Calculated properties

Compound & Space group & System & Theory & Remark & Result \\
\hline
Ni1 P1 Sc1 & Pnma & r²SCAN geometry, b < a < c setting & LAK + Boltzmann transport with a constant relaxation time & the same calculation in r2SCAN missed its lab check on Hall coefficients for a constant mean free path; its Fermi surface is small, so slight doping could change this greatly; the mean Hall coefficient's sign depends on the scattering that is assumed; so anisotropic that a polycrystal's value can lie far from the mean & 295 K ordinary Hall coeff. (low field, B along a, − for electrons, + for holes) -413 ×10⁻¹⁰ m³/C; ordinary Hall coefficient R_0 at 295 K in a weak field parallel to b (negative for electron-like carriers) 150 ×10⁻¹⁰ m³/C; R_H (ordinary, B → 0, B ∥ c, T = 295 K, negative if electron-like) 447 ×10⁻¹⁰ m³/C; ordinary ⟨R_H⟩ (295 K, B → 0, orientation average) 61.2 ×10⁻¹⁰ m³/C \\
ZrTe (zirconium monotelluride) & P-6m2 & r2SCAN-optimized geometry & HSE06 + Boltzmann transport with a constant mean free path & the same calculation in r2SCAN missed its lab check; its Fermi surface is small, so slight doping could change this greatly; a component's sign depends on the scattering that is assumed & 295 K ordinary Hall coeff. (low field, B along a, − for electrons, + for holes) 126 ×10⁻¹⁰ m³/C; R_H (ordinary, B → 0, B ∥ c, T = 295 K, negative if electron-like) 2.15 ×10⁻¹⁰ m³/C; ordinary ⟨R_H⟩ (295 K, B → 0, orientation average) 84.8 ×10⁻¹⁰ m³/C \\
Ni2 P1 Sn1 & Pnma & r²SCAN geometry, b < c < a setting & HSE06 + Boltzmann transport with a constant mean free path & the same calculation in r2SCAN missed its lab check; so anisotropic that a polycrystal's value can lie far from the mean & 295 K ordinary Hall coeff. (low field, B along a, − for electrons, + for holes) 3.76 ×10⁻¹⁰ m³/C; ordinary Hall coefficient R_0 at 295 K in a weak field parallel to b (negative for electron-like carriers) -1.44 ×10⁻¹⁰ m³/C; R_H (ordinary, B → 0, B ∥ c, T = 295 K, negative if electron-like) 1.15 ×10⁻¹⁰ m³/C; ordinary ⟨R_H⟩ (295 K, B → 0, orientation average) 1.16 ×10⁻¹⁰ m³/C \\
Sn4 Sr1 & Cmcm & r²SCAN geometry, a < c < b setting & PBEsol + Boltzmann transport with a constant mean free path & the same calculation in r2SCAN missed its lab check & 295 K ordinary Hall coeff. (low field, B along a, − for electrons, + for holes) -0.486 ×10⁻¹⁰ m³/C; ordinary Hall coefficient R_0 at 295 K in a weak field parallel to b (negative for electron-like carriers) 1.41 ×10⁻¹⁰ m³/C; R_H (ordinary, B → 0, B ∥ c, T = 295 K, negative if electron-like) -1.50 ×10⁻¹⁰ m³/C; ordinary ⟨R_H⟩ (295 K, B → 0, orientation average) -0.191 ×10⁻¹⁰ m³/C \\
Be5 Sc1 & P6/mmm & r2SCAN-optimized geometry & HSE06 + Boltzmann transport with a constant mean free path & the same calculation in r2SCAN missed its lab check & 295 K ordinary Hall coeff. (low field, B along a, − for electrons, + for holes) 2.45 ×10⁻¹⁰ m³/C; R_H (ordinary, B → 0, B ∥ c, T = 295 K, negative if electron-like) 0.155 ×10⁻¹⁰ m³/C; ordinary ⟨R_H⟩ (295 K, B → 0, orientation average) 1.69 ×10⁻¹⁰ m³/C \\
β-molybdenum digermanide & - & - & RPBE + Boltzmann transport with electron-phonon scattering & the same calculation in r2SCAN missed its lab check on Hall coefficients for a constant mean free path & 295 K ordinary Hall coeff. (low field, B along a, − for electrons, + for holes) -6.98 ×10⁻¹⁰ m³/C; R_H (ordinary, B → 0, B ∥ c, T = 295 K, negative if electron-like) 31.6 ×10⁻¹⁰ m³/C; ordinary ⟨R_H⟩ (295 K, B → 0, orientation average) 5.88 ×10⁻¹⁰ m³/C; phonon-limited μ_H at 295 K (from directional averages) 15 cm²/(V s) \\
L12 YPt3 & - & - & r²SCAN + Boltzmann transport with electron-phonon scattering & this method missed its lab check on Hall coefficients for a constant mean free path & weak-field ordinary Hall coefficient at 295 K 2.59 ×10⁻¹⁰ m³/C; 295 K carrier Hall mobility (phonon scattering only) 18 cm²/(V s) \\
NaTl (sodium thallide) & Fd-3m & r2SCAN-optimized geometry & LAK + Boltzmann transport with a constant relaxation time & the same calculation in r2SCAN missed its lab check on Hall coefficients for a constant mean free path; the lattice has imaginary phonons at 295 K in one or more functionals & weak-field ordinary Hall coefficient at 295 K -2.25 ×10⁻¹⁰ m³/C \\
N1 V3 Zn2 & P4_132 & r2SCAN-optimized geometry & HSE06 + Boltzmann transport with a constant relaxation time & the same calculation in r2SCAN missed its lab check on Hall coefficients for a constant mean free path; this method found a gap on its coarse mesh, which may be false & weak-field ordinary Hall coefficient at 295 K -30.6 ×10⁻¹⁰ m³/C \\
Ca2 Hg1 & Pnma & r²SCAN geometry, b < a < c setting & PBEsol + Boltzmann transport with a constant mean free path & the same calculation in r2SCAN missed its lab check; so anisotropic that a polycrystal's value can lie far from the mean & 295 K ordinary Hall coeff. (low field, B along a, − for electrons, + for holes) -7.12 ×10⁻¹⁰ m³/C; ordinary Hall coefficient R_0 at 295 K in a weak field parallel to b (negative for electron-like carriers) -11.0 ×10⁻¹⁰ m³/C; R_H (ordinary, B → 0, B ∥ c, T = 295 K, negative if electron-like) -6.46 ×10⁻¹⁰ m³/C; ordinary ⟨R_H⟩ (295 K, B → 0, orientation average) -8.19 ×10⁻¹⁰ m³/C \\
As1 C1 V2 & P6_3/mmc & r2SCAN-optimized geometry & LAK + Boltzmann transport with a constant relaxation time & the same calculation in r2SCAN missed its lab check on Hall coefficients for a constant mean free path & 295 K ordinary Hall coeff. (low field, B along a, − for electrons, + for holes) -1.92 ×10⁻¹⁰ m³/C; R_H (ordinary, B → 0, B ∥ c, T = 295 K, negative if electron-like) -2.22 ×10⁻¹⁰ m³/C; ordinary ⟨R_H⟩ (295 K, B → 0, orientation average) -2.02 ×10⁻¹⁰ m³/C \\
Al1 Au1 Ca1 & Pnma & r²SCAN geometry, b < a < c setting & LAK + Boltzmann transport with a constant mean free path & the same calculation in r2SCAN missed its lab check & 295 K ordinary Hall coeff. (low field, B along a, − for electrons, + for holes) 0.347 ×10⁻¹⁰ m³/C; ordinary Hall coefficient R_0 at 295 K in a weak field parallel to b (negative for electron-like carriers) -0.433 ×10⁻¹⁰ m³/C; R_H (ordinary, B → 0, B ∥ c, T = 295 K, negative if electron-like) 0.407 ×10⁻¹⁰ m³/C; ordinary ⟨R_H⟩ (295 K, B → 0, orientation average) 0.107 ×10⁻¹⁰ m³/C \\
CaNiGe2 & Cmcm & r2SCAN structure, axes c < a < b & HSE06 + Boltzmann transport with a constant relaxation time & the same calculation in r2SCAN missed its lab check on Hall coefficients for a constant mean free path; a component's sign depends on the scattering that is assumed & 295 K ordinary Hall coeff. (low field, B along a, − for electrons, + for holes) 2.67 ×10⁻¹⁰ m³/C; ordinary Hall coefficient R_0 at 295 K in a weak field parallel to b (negative for electron-like carriers) 0.421 ×10⁻¹⁰ m³/C; R_H (ordinary, B → 0, B ∥ c, T = 295 K, negative if electron-like) 0.975 ×10⁻¹⁰ m³/C; ordinary ⟨R_H⟩ (295 K, B → 0, orientation average) 1.36 ×10⁻¹⁰ m³/C \\
Ni2 Se1 Ta1 Te1 & Pnma & r²SCAN geometry, b < a < c setting & LAK + Boltzmann transport with a constant mean free path & the same calculation in r2SCAN missed its lab check; without dispersion, so weakly bound layers or chains may lie too far apart; a component's sign depends on the scattering that is assumed; so anisotropic that a polycrystal's value can lie far from the mean; numerically unsure, as it hardly conducts in one direction & 295 K ordinary Hall coeff. (low field, B along a, − for electrons, + for holes) 5.00 ×10⁻¹⁰ m³/C; ordinary Hall coefficient R_0 at 295 K in a weak field parallel to b (negative for electron-like carriers) 0.447 ×10⁻¹⁰ m³/C; R_H (ordinary, B → 0, B ∥ c, T = 295 K, negative if electron-like) 5.69 ×10⁻¹⁰ m³/C; ordinary ⟨R_H⟩ (295 K, B → 0, orientation average) 3.71 ×10⁻¹⁰ m³/C \\
cubic CsHgCl3 & Pm-3m & r2SCAN structure & r²SCAN + SOC + Boltzmann transport with a constant mean free path & the same calculation in r2SCAN missed its lab check; without dispersion, so weakly bound layers or chains may lie too far apart; its Fermi surface is small, so slight doping could change this greatly; it has a gap, or nearly one, in some functional, so may be no metal; may not be converged & weak-field ordinary Hall coefficient at 295 K 95.1 ×10⁻¹⁰ m³/C \\
KZrS2 & R-3m & r2SCAN structure & LAK + Boltzmann transport with a constant relaxation time & the same calculation in r2SCAN missed its lab check on Hall coefficients for a constant mean free path; the lattice has imaginary phonons at 295 K in one or more functionals; so anisotropic that a polycrystal's value can lie far from the mean & 295 K ordinary Hall coeff. (low field, B along a, − for electrons, + for holes) -4.43 ×10⁻¹⁰ m³/C; R_H (ordinary, B → 0, B ∥ c, T = 295 K, negative if electron-like) -2.97 ×10⁻¹⁰ m³/C; ordinary ⟨R_H⟩ (295 K, B → 0, orientation average) -3.95 ×10⁻¹⁰ m³/C \\
NiSi (nickel monosilicide) & Pmmn & r2SCAN-optimized geometry with lattice parameters a < b < c & LAK + Boltzmann transport with a constant relaxation time & the same calculation in r2SCAN missed its lab check on Hall coefficients for a constant mean free path; the mean Hall coefficient's sign depends on the scattering that is assumed & 295 K ordinary Hall coeff. (low field, B along a, − for electrons, + for holes) 3.00 ×10⁻¹⁰ m³/C; ordinary Hall coefficient R_0 at 295 K in a weak field parallel to b (negative for electron-like carriers) -0.497 ×10⁻¹⁰ m³/C; R_H (ordinary, B → 0, B ∥ c, T = 295 K, negative if electron-like) 1.87 ×10⁻¹⁰ m³/C; ordinary ⟨R_H⟩ (295 K, B → 0, orientation average) 1.46 ×10⁻¹⁰ m³/C \\
Ca3 Ga5 & Cmcm & r2SCAN-optimized geometry with lattice parameters a < b < c & r²SCAN + Boltzmann transport with a constant relaxation time & this method missed its lab check on Hall coefficients for a constant mean free path; so anisotropic that a polycrystal's value can lie far from the mean & 295 K ordinary Hall coeff. (low field, B along a, − for electrons, + for holes) -3.60 ×10⁻¹⁰ m³/C; ordinary Hall coefficient R_0 at 295 K in a weak field parallel to b (negative for electron-like carriers) 7.18 ×10⁻¹⁰ m³/C; R_H (ordinary, B → 0, B ∥ c, T = 295 K, negative if electron-like) 10.3 ×10⁻¹⁰ m³/C; ordinary ⟨R_H⟩ (295 K, B → 0, orientation average) 4.63 ×10⁻¹⁰ m³/C \\
Y4C5 & Pbam & r2SCAN structure, axes c < a < b & r²SCAN + Boltzmann transport with a constant mean free path & this method missed its lab check & 295 K ordinary Hall coeff. (low field, B along a, − for electrons, + for holes) -2.32 ×10⁻¹⁰ m³/C; ordinary Hall coefficient R_0 at 295 K in a weak field parallel to b (negative for electron-like carriers) -3.98 ×10⁻¹⁰ m³/C; R_H (ordinary, B → 0, B ∥ c, T = 295 K, negative if electron-like) 10.8 ×10⁻¹⁰ m³/C; ordinary ⟨R_H⟩ (295 K, B → 0, orientation average) 1.51 ×10⁻¹⁰ m³/C \\
Zr3AlN & Cmcm & r2SCAN structure, axes a < c < b & r²SCAN + SOC + Boltzmann transport with a constant relaxation time & the same calculation in r2SCAN missed its lab check on Hall coefficients for a constant mean free path; so anisotropic that a polycrystal's value can lie far from the mean & 295 K ordinary Hall coeff. (low field, B along a, − for electrons, + for holes) 10.6 ×10⁻¹⁰ m³/C; ordinary Hall coefficient R_0 at 295 K in a weak field parallel to b (negative for electron-like carriers) 0.786 ×10⁻¹⁰ m³/C; R_H (ordinary, B → 0, B ∥ c, T = 295 K, negative if electron-like) -2.94 ×10⁻¹⁰ m³/C; ordinary ⟨R_H⟩ (295 K, B → 0, orientation average) 2.81 ×10⁻¹⁰ m³/C \\
NiSbSe & P213 & r2SCAN structure & r²SCAN + SOC + Boltzmann transport with a constant relaxation time & the same calculation in r2SCAN missed its lab check on Hall coefficients for a constant mean free path; the mean Hall coefficient's sign depends on the scattering that is assumed & weak-field ordinary Hall coefficient at 295 K -5.72 ×10⁻¹⁰ m³/C \\
RhAs & Pnma & r2SCAN structure, axes b < a < c & HSE06 + Boltzmann transport with a constant mean free path & the same calculation in r2SCAN missed its lab check; the mean Hall coefficient's sign depends on the scattering that is assumed & 295 K ordinary Hall coeff. (low field, B along a, − for electrons, + for holes) -1.15 ×10⁻¹⁰ m³/C; ordinary Hall coefficient R_0 at 295 K in a weak field parallel to b (negative for electron-like carriers) -2.08 ×10⁻¹⁰ m³/C; R_H (ordinary, B → 0, B ∥ c, T = 295 K, negative if electron-like) -0.955 ×10⁻¹⁰ m³/C; ordinary ⟨R_H⟩ (295 K, B → 0, orientation average) -1.39 ×10⁻¹⁰ m³/C \\
Al3 Ir1 & P6_3/mmc & r2SCAN-optimized geometry & r²SCAN + Boltzmann transport with a constant relaxation time & this method missed its lab check on Hall coefficients for a constant mean free path; a component's sign depends on the scattering that is assumed & 295 K ordinary Hall coeff. (low field, B along a, − for electrons, + for holes) 10.1 ×10⁻¹⁰ m³/C; R_H (ordinary, B → 0, B ∥ c, T = 295 K, negative if electron-like) 21.9 ×10⁻¹⁰ m³/C; ordinary ⟨R_H⟩ (295 K, B → 0, orientation average) 14.1 ×10⁻¹⁰ m³/C \\
As2 Ba1 Cu4 & R-3m & r2SCAN-optimized geometry & r²SCAN + SOC + Boltzmann transport with a constant mean free path & the same calculation in r2SCAN missed its lab check & 295 K ordinary Hall coeff. (low field, B along a, − for electrons, + for holes) -11.2 ×10⁻¹⁰ m³/C; R_H (ordinary, B → 0, B ∥ c, T = 295 K, negative if electron-like) 7.38 ×10⁻¹⁰ m³/C; ordinary ⟨R_H⟩ (295 K, B → 0, orientation average) -5.04 ×10⁻¹⁰ m³/C \\
A15 V3As & - & r2SCAN-optimized geometry & HSE06 + Boltzmann transport with a constant relaxation time & the same calculation in r2SCAN missed its lab check on Hall coefficients for a constant mean free path; this method found a gap on its coarse mesh, which may be false & weak-field ordinary Hall coefficient at 295 K 2.17 ×10⁻¹⁰ m³/C \\
C15 HfNi2 & Fd-3m & r2SCAN-optimized geometry & r²SCAN + Boltzmann transport with a constant mean free path & this method missed its lab check; the mean Hall coefficient's sign depends on the scattering that is assumed & weak-field ordinary Hall coefficient at 295 K 2.52 ×10⁻¹⁰ m³/C \\
K & Cmcm & r2SCAN structure, axes a < b < c & PBEsol + Boltzmann transport with a constant mean free path & the same calculation in r2SCAN missed its lab check; in the main functional it relaxed into a higher symmetry & 295 K ordinary Hall coeff. (low field, B along a, − for electrons, + for holes) -4.87 ×10⁻¹⁰ m³/C; ordinary Hall coefficient R_0 at 295 K in a weak field parallel to b (negative for electron-like carriers) -4.85 ×10⁻¹⁰ m³/C; R_H (ordinary, B → 0, B ∥ c, T = 295 K, negative if electron-like) -4.79 ×10⁻¹⁰ m³/C; ordinary ⟨R_H⟩ (295 K, B → 0, orientation average) -4.83 ×10⁻¹⁰ m³/C \\
Rb5Cd2Tl11 & Amm2 & r2SCAN structure, axes a < c < b & r²SCAN + Boltzmann transport with a constant mean free path & this method missed its lab check; may not be converged; so anisotropic that a polycrystal's value can lie far from the mean; numerically unsure, as it hardly conducts in one direction & 295 K ordinary Hall coeff. (low field, B along a, − for electrons, + for holes) 125 ×10⁻¹⁰ m³/C; ordinary Hall coefficient R_0 at 295 K in a weak field parallel to b (negative for electron-like carriers) 59.0 ×10⁻¹⁰ m³/C; R_H (ordinary, B → 0, B ∥ c, T = 295 K, negative if electron-like) 78.5 ×10⁻¹⁰ m³/C; ordinary ⟨R_H⟩ (295 K, B → 0, orientation average) 87.6 ×10⁻¹⁰ m³/C \\